Calculated properties

Crystal  Case  Functional  Length of the new Hf-O bond in the product [Å]
hydroxylated m-HfO2(-111) (2.3 terminal OH nm⁻², 2.3 bridging OH nm⁻²)  reaction O-HfCl3* + O → O-HfOCl2* + Cl (ligand's substitution by a radical; following O-H* + HfCl4 → O-HfCl3* + HCl; the grafted Hf is bonded to two O and one OH of the surface), 1.31 nm² cell  r2SCAN+rVV10  2.07